First-principles data

According to rev-vdW-DF2, ordered Mg0.75Zn0.25SiN2 (space group #166) (remark: doubtful: it includes the strain energy of another functional's geometry) has a mixing enthalpy with respect to R-3m ZnSiN2 and R-3m MgSiN2 of -4.145 meV/atom. At the SevenNet-l3i5 (machine-learned potential) level, ordered Mg0.5Zn0.5SiN2 (space group #10) shows a mixing enthalpy with respect to R-3m ZnSiN2 and R-3m MgSiN2 of -13.38 meV/atom.